Calculated properties

r2SCAN + spin-orbit coupling gives electrons in La<sub>2</sub>WN<sub>4</sub> in Fddd a Seebeck coefficient at 900 K and a carrier concentration of 1e+18 cm⁻³ of -548 uV/K, a Seebeck coefficient at 900 K and a carrier concentration of 1e+19 cm⁻³ of -352 uV/K and a Seebeck coefficient at 900 K and a carrier concentration of 1e+20 cm⁻³ of -169 uV/K.
r2SCAN + spin-orbit coupling gives electrons in protactinium pentachloride in C2/c (remark: The electrons are so heavy that they may hop rather than move in bands, which the calculation assumes) a Seebeck coefficient at 900 K and a carrier concentration of 1e+18 cm⁻³ of -814 uV/K, a Seebeck coefficient at 900 K and a carrier concentration of 1e+19 cm⁻³ of -615 uV/K, a Seebeck coefficient at 900 K and a carrier concentration of 1e+20 cm⁻³ of -416 uV/K and a Seebeck coefficient at 900 K and a carrier concentration of 1e+21 cm⁻³ of -214 uV/K.
HSE06 + spin-orbit coupling predicts that holes in GaSe<sub>2</sub> in P-1 has a Seebeck coefficient at 900 K and a carrier concentration of 1e+18 cm⁻³ of 746 uV/K, a Seebeck coefficient at 900 K and a carrier concentration of 1e+19 cm⁻³ of 566 uV/K, a Seebeck coefficient at 900 K and a carrier concentration of 1e+20 cm⁻³ of 368 uV/K and a Seebeck coefficient at 900 K and a carrier concentration of 1e+21 cm⁻³ of 170 uV/K.
HSE06 + spin-orbit coupling predicts that holes in Cs<sub>3</sub>IO<sub>5</sub> in Cmcm (remark: The holes are so heavy that they may hop rather than move in bands, which the calculation assumes) has a Seebeck coefficient at 900 K and a carrier concentration of 1e+18 cm⁻³ of 829 uV/K, a Seebeck coefficient at 900 K and a carrier concentration of 1e+19 cm⁻³ of 631 uV/K, a Seebeck coefficient at 900 K and a carrier concentration of 1e+20 cm⁻³ of 432 uV/K and a Seebeck coefficient at 900 K and a carrier concentration of 1e+21 cm⁻³ of 229 uV/K.
r2SCAN + spin-orbit coupling gives holes in lithium hexahydroxostannate in P2<sub>1</sub>/c (remark: The holes are so heavy that they may hop rather than move in bands, which the calculation assumes) a Seebeck coefficient at 900 K and a carrier concentration of 1e+18 cm⁻³ of 839 uV/K, a Seebeck coefficient at 900 K and a carrier concentration of 1e+19 cm⁻³ of 641 uV/K, a Seebeck coefficient at 900 K and a carrier concentration of 1e+20 cm⁻³ of 443 uV/K and a Seebeck coefficient at 900 K and a carrier concentration of 1e+21 cm⁻³ of 245 uV/K.
HSE06 + spin-orbit coupling gives electrons in ZnAlON in Pca2<sub>1</sub> a Seebeck coefficient at 900 K and a carrier concentration of 1e+18 cm⁻³ of -480 uV/K, a Seebeck coefficient at 900 K and a carrier concentration of 1e+19 cm⁻³ of -285 uV/K and a Seebeck coefficient at 900 K and a carrier concentration of 1e+20 cm⁻³ of -116 uV/K.
HSE06 + spin-orbit coupling predicts that holes in AgAlSnS<sub>4</sub> in Imma has a Seebeck coefficient at 900 K and a carrier concentration of 1e+18 cm⁻³ of 792 uV/K, a Seebeck coefficient at 900 K and a carrier concentration of 1e+19 cm⁻³ of 596 uV/K, a Seebeck coefficient at 900 K and a carrier concentration of 1e+20 cm⁻³ of 398 uV/K and a Seebeck coefficient at 900 K and a carrier concentration of 1e+21 cm⁻³ of 204 uV/K.
r2SCAN + spin-orbit coupling gives holes in Mg6GeO8 in Fm-3m a Seebeck coefficient at 900 K and a carrier concentration of 1e+18 cm⁻³ of 895 uV/K, a Seebeck coefficient at 900 K and a carrier concentration of 1e+19 cm⁻³ of 697 uV/K, a Seebeck coefficient at 900 K and a carrier concentration of 1e+20 cm⁻³ of 499 uV/K and a Seebeck coefficient at 900 K and a carrier concentration of 1e+21 cm⁻³ of 301 uV/K.
HSE06 + spin-orbit coupling gives holes in SrGaSbO in P6<sub>3</sub>mc a Seebeck coefficient at 900 K and a carrier concentration of 1e+18 cm⁻³ of 531 uV/K, a Seebeck coefficient at 900 K and a carrier concentration of 1e+19 cm⁻³ of 335 uV/K and a Seebeck coefficient at 900 K and a carrier concentration of 1e+20 cm⁻³ of 155 uV/K.
HSE06 + spin-orbit coupling predicts that electrons in Cs<sub>2</sub>Li<sub>2</sub>TiO<sub>4</sub> in P-1 has a Seebeck coefficient at 900 K and a carrier concentration of 1e+18 cm⁻³ of -570 uV/K, a Seebeck coefficient at 900 K and a carrier concentration of 1e+19 cm⁻³ of -373 uV/K, a Seebeck coefficient at 900 K and a carrier concentration of 1e+20 cm⁻³ of -186 uV/K and a Seebeck coefficient at 900 K and a carrier concentration of 1e+21 cm⁻³ of -56 uV/K.
HSE06 + spin-orbit coupling gives holes in cadmium borohydride in P4<sub>2</sub>nm a Seebeck coefficient at 900 K and a carrier concentration of 1e+18 cm⁻³ of 830 uV/K, a Seebeck coefficient at 900 K and a carrier concentration of 1e+19 cm⁻³ of 631 uV/K, a Seebeck coefficient at 900 K and a carrier concentration of 1e+20 cm⁻³ of 434 uV/K and a Seebeck coefficient at 900 K and a carrier concentration of 1e+21 cm⁻³ of 240 uV/K.
r2SCAN + spin-orbit coupling gives holes in Tl<sub>2</sub>PdSe<sub>2</sub> in Pbam (remark: The undoped crystal's own electrons and holes change the coefficient by 10 μV/K or more up to 10²⁰ per cm³ at 300 K, up to 10²⁰ at 600 K and up to 10²¹ at 900 K, and the second set's often at heavier doping and lower temperature too. Those values, of which some even have their sign reversed, hang on the overlap, and on giving electrons and holes the same relaxation time. r2SCAN can close a real gap. HSE06 gives these bands a gap of 0.11 eV) a Seebeck coefficient at 900 K and a carrier concentration of 1e+18 cm⁻³ of -50 uV/K, a Seebeck coefficient at 900 K and a carrier concentration of 1e+19 cm⁻³ of -48 uV/K, a Seebeck coefficient at 900 K and a carrier concentration of 1e+20 cm⁻³ of -30 uV/K and a Seebeck coefficient at 900 K and a carrier concentration of 1e+21 cm⁻³ of 69 uV/K.